Computed values

Task: estimate the HISS result for near-interfacial O_i defect in an a-HfO₂/a-In₂O₃ stack (site 0.0 Å deep on the a-HfO₂ side of interface 1, coordination 1 Hf + 2 O for q = +2, 2 Hf + 1 In for q = -2) (remark: one site in one model; a metastable level in HSE06; not converged with the cell's size; the same calculation in HSE06 missed its lab check).
Answer: (0/-1) charge transition level above the a-In₂O₃ VBM 2.92 eV and (-1/-2) charge transition level above the a-In₂O₃ VBM 1.81 eV